First-principles data

r²SCAN predicts that a-C:H (36% H) containing one added Rh atom (charge q = -1, E_F − E_VBM = E_g/2, mean of the per-cell minimum-energy sites) (remark: not checked against measurements; the glass is a bond-switching model; the glass settled further in some cells) has an E_sol (ref. bulk Rh) of 2.20 eV and a solution energy referenced to the isolated Rh atom of -3.21 eV.
r2SCAN+rVV10 on rescaled r2SCAN geometries gives He trapped at a vacancy in Ta (Im3̄m, no. 229) (He with 14 Ta in its coordination shell, energy to create the vacancy included, uptake from He gas) (remark: not checked against measurements) a dissolution energy neglecting zero-point vibrations of 5.05 eV and a ZPE-corrected solution energy (ZPE from r2SCAN) of 5.10 eV.
optB86b-vdW on r2SCAN geometries gives Ta at the Nb position (Ta_Nb) in NNb₂ (P3̄1m, no. 162) (remark: not checked against measurements) a dissolution energy of Ta with elemental bulk Ta and Nb as reference states of 0.01 eV.
PBEsol on r2SCAN geometries gives Fe at the Hf position (Fe_Hf) in B₂Hf (P6/mmm, no. 191) (remark: not checked against measurements; may not be converged with the cell's size) a dissolution energy of Fe with elemental bulk Fe and Hf as reference states of 4.07 eV.
optB86b-vdW on r2SCAN geometries predicts that Zn at the Al position (Zn_Al) in Al₃Ru₂ (I4/mmm, no. 139) (lowest-energy inequivalent site, rich limits bounded by the elemental phases or spontaneous vacancy formation, competing compounds not considered) (remark: not checked against measurements) has a defect formation energy of dissolved Zn, Ru-rich chemical potentials, bulk Zn reference of 0.05 eV and a defect formation energy of dissolved Zn, Al-rich chemical potentials, bulk Zn reference of 1.16 eV.
PBEsol on r2SCAN geometries predicts that Bi at the W position (Bi_W) in Si₂W (I4/mmm, no. 139) (remark: not checked against measurements; may not be converged with the cell's size) has a dissolution energy of Bi with elemental bulk Bi and W as reference states of 7.64 eV.
RPBE on rescaled r2SCAN geometries predicts that a S interstitial (Sᵢ) in Ru (P6₃/mmc, no. 194) (lowest-energy site, S coordinated by 6 Ru, S from H₂S with H₂ released) (remark: not checked against measurements; the small cell strains the interstitial, raising its energy) has a dissolution energy neglecting zero-point vibrations of 4.14 eV and a ZPE-corrected solution energy (ZPE from r2SCAN) of 4.10 eV.
optB86b-vdW on r2SCAN geometries predicts that Sc at the W position (Sc_W) in CW₂ (P3̄1m, no. 162) (chemical-potential range limited by precipitation of the pure elements or by vacancies forming spontaneously, without other compounds as competing phases) (remark: not checked against measurements) has a defect formation energy of dissolved Sc, W-rich chemical potentials, bulk Sc reference of -1.58 eV and a defect formation energy of dissolved Sc, C-rich chemical potentials, bulk Sc reference of -1.66 eV.
PBE0-D3(BJ) on r2SCAN+rVV10 geometries gives one Ar atom in a-CaMgSi₂O₆ (most stable location in one simulation box, center-to-nearest-atom distance in undisturbed glass: 2.42 Å, shortest contact: Ar···O 2.70 Å) (remark: not checked against measurements; a learned potential made the glass) an E_sol (vs. free gas, < 0 if bound) of 0.67 eV.
r2SCAN on r2SCAN+rVV10 geometries gives one Ne atom in a-Zr₂Al₂O₇ (most stable location in one simulation box, center-to-nearest-atom distance in undisturbed glass: 2.04 Å, shortest contact: Ne···O 2.46 Å) (remark: not checked against measurements; a learned potential made the glass; bonds of the glass change) an E_sol (vs. free gas, < 0 if bound) of 0.99 eV.
r²SCAN predicts that an interstitial Au solute atom in hydrogen-containing amorphous silicon nitride (SiN:H, 20% H) (charge q = +3, E_F − E_VBM = E_g/2, mean of the per-cell minimum-energy sites) (remark: not checked against measurements; the glass is a bond-switching model; the guest binds to a flaw of the glass in some cells) has an E_sol (ref. bulk Au) of 6.05 eV and a solution energy referenced to the isolated Au atom of 2.62 eV.
PBEsol on rescaled r2SCAN geometries predicts that B trapped at a vacancy of Al in AlCV₂ (P6₃/mmc, no. 194) (B coordination: 6 V + 6 Al, vacancy E_f included, B ref.: B₂H₆ with H₂ evolved, Al ref.: pure element) (remark: not checked against measurements) has a dissolution energy neglecting zero-point vibrations of 2.15 eV and a ZPE-corrected solution energy (ZPE from r2SCAN) of 1.75 eV.
RPBE on r2SCAN geometries gives Ir at the Si position (Ir_Si) in SiTi (Pnma, no. 62) (remark: not checked against measurements) a dissolution energy of Ir with elemental bulk Ir and Si as reference states of 0.66 eV.
PBEsol on r2SCAN geometries gives Ir on Al's site in PtAl2 (Fm-3m) (rich limits set by the pure elements or spontaneous vacancies, ignoring other compounds) (remark: not checked against measurements) a defect formation energy of dissolved Ir, Pt-rich chemical potentials, bulk Ir reference of 0.49 eV and a defect formation energy of dissolved Ir, Al-rich chemical potentials, bulk Ir reference of 1.79 eV.
r²SCAN predicts that an additional vanadium atom in the amorphous Ta₅₀Si₂₀N₃₀ matrix (optimized from starting points in the largest free-volume pockets, avg. over sites) (remark: not checked against measurements; a learned potential made the glass; an estimate, as the glass settled further at some sites) has an E_sol (ref. bulk V) of -0.43 eV.
PBEsol on rescaled r2SCAN geometries gives P trapped at a vacancy of Nb in NbSi2 (P6222) (P next to 4 Nb and 9 Si, host Si displaced off the lattice sites, including the vacancy's formation, P taken from PH3 with release of H2, removed Nb referred to the pure element) (remark: not checked against measurements) a dissolution energy neglecting zero-point vibrations of 4.05 eV and a ZPE-corrected solution energy (ZPE from r2SCAN) of 3.87 eV.
HSE06 on r2SCAN geometries gives a single Y interstitial in amorphous SiO₂ containing one OH group for every six Si atoms (charge q = +2, E_F − E_VBM = E_g/2, mean of the per-cell minimum-energy sites) (remark: not checked against measurements; the glass is a bond-switching model) a solution energy referenced to the isolated Y atom of -5.19 eV.
r²SCAN gives a B interstitial (Bᵢ) in O₂Ru (P4₂/mnm, no. 136) (B in its ground-state site, adjacent to 4 O, reference state: alpha-rhombohedral boron) (remark: not checked against measurements; run without spin, though r2SCAN would give the crystal moments) a dissolution energy neglecting zero-point vibrations of -2.07 eV.
PBEsol on r2SCAN geometries gives an Sb atom dissolved interstitially in amorphous Ti₃₇Al₂₇C₃₆ (optimized from starting points in the largest free-volume pockets, avg. over sites) (remark: not checked against measurements; a learned potential made the glass; an estimate, as the glass settled further at some sites) an E_sol (ref. bulk Sb) of 0.91 eV.
optB86b-vdW on r2SCAN geometries predicts that interstitial Nb in Ti2AlN (P63/mmc) (remark: not checked against measurements; it pushes an atom of Al off its site) has a solution energy of Nb relative to bulk Nb of 3.29 eV.
RPBE on r2SCAN geometries gives La at the Al position (La_Al) in AlSc (Pm3̄m, no. 221) (chemical-potential range limited by precipitation of the pure elements or by vacancies forming spontaneously, without other compounds as competing phases) (remark: not checked against measurements; may not be converged with the cell's size) a defect formation energy of dissolved La, Sc-rich chemical potentials, bulk La reference of 1.71 eV and a defect formation energy of dissolved La, Al-rich chemical potentials, bulk La reference of 2.57 eV.
r²SCAN predicts that Hf on Au's site in Au (Fm-3m) (remark: not checked against measurements) has a solution energy of Hf relative to bulk Hf of -1.71 eV.
PBEsol on r2SCAN geometries predicts that Li at the Nb position (Li_Nb) in CNb (Fm3̄m, no. 225) (remark: not checked against measurements; the ideal crystal is unstable in this method; may not be converged with the cell's size) has a dissolution energy of Li with elemental bulk Li and Nb as reference states of 2.36 eV.
r2SCAN+rVV10 on r2SCAN geometries predicts that an extra Fe atom in fluorosilicate glass (SiOF) with 7% F (charge +2, Fermi level at mid-gap, mean over cells' lowest sites) (remark: not checked against measurements; the glass is a bond-switching model) has an E_sol (ref. bulk Fe) of 3.64 eV and a solution energy referenced to the isolated Fe atom of -1.24 eV.
RPBE on r2SCAN geometries predicts that La on Al's site in NbAl3 (I4/mmm) (the lowest of the inequivalent sites, rich limits set by the pure elements or spontaneous vacancies, ignoring other compounds) (remark: not checked against measurements) has a defect formation energy of dissolved La, Nb-rich chemical potentials, bulk La reference of 2.48 eV and a defect formation energy of dissolved La, Al-rich chemical potentials, bulk La reference of 3.04 eV.
r2SCAN+rVV10 on r2SCAN geometries predicts that an Ir atom dissolved interstitially in amorphous La₂Hf₂O₇ (charge q = +2, E_F − E_VBM = E_g/2, mean of the per-cell minimum-energy sites) (remark: not checked against measurements; a learned potential made the glass; the glass settled further in some cells) has an E_sol (ref. bulk Ir) of 2.96 eV and a solution energy referenced to the isolated Ir atom of -4.62 eV.
DD-PBE0 on r2SCAN geometries gives a single La impurity atom in densified SiO₂ glass (charge q = +2, E_F − E_VBM = E_g/2, mean of the per-cell minimum-energy sites) (remark: not checked against measurements; the glass is a bond-switching model) a solution energy referenced to the isolated La atom of -5.51 eV.
RPBE on rescaled r2SCAN geometries predicts that S trapped at a vacancy of Ti in Ti5Si3 (P63/mcm) (the lowest of the inequivalent Ti sites, S next to 5 Ti, including the vacancy's formation, S taken from H2S with release of H2, removed Ti referred to the pure element) (remark: not checked against measurements; a site further from the vacancy may bind it more) has a dissolution energy neglecting zero-point vibrations of 0.76 eV and a ZPE-corrected solution energy (ZPE from r2SCAN) of 0.69 eV.
HSE06 on r2SCAN geometries predicts that an extra Sr atom in amorphous Si2N2O (charge +2, Fermi level at mid-gap, mean over cells' lowest sites) (remark: not checked against measurements; a learned potential made the glass; the guest binds to a flaw of the glass in some cells) has a solution energy referenced to the isolated Sr atom of -3.34 eV.
RPBE on r2SCAN geometries predicts that an extra Bi atom in amorphous W36Si14N50 (relaxed from the largest voids, mean over sites) (remark: not checked against measurements; a learned potential made the glass; an estimate, as the glass settled further at some sites; the glass settled further at some sites) has an E_sol (ref. bulk Bi) of 1.87 eV.
RPBE on rescaled r2SCAN geometries predicts that an Ar interstitial (Arᵢ) in CTa (Fm3̄m, no. 225) (minimum-energy configuration, Ar dissolved from the elemental gas) (remark: not checked against measurements; the small cell strains the interstitial, raising its energy) has a dissolution energy neglecting zero-point vibrations of 14.39 eV and a ZPE-corrected solution energy (ZPE from r2SCAN) of 14.44 eV.
optB86b-vdW on r2SCAN geometries predicts that Mo on V's site in V2N (P-31m) (rich limits set by the pure elements or spontaneous vacancies, ignoring other compounds) (remark: not checked against measurements) has a defect formation energy of dissolved Mo, V-rich chemical potentials, bulk Mo reference of 1.09 eV and a defect formation energy of dissolved Mo, N-rich chemical potentials, bulk Mo reference of -0.55 eV.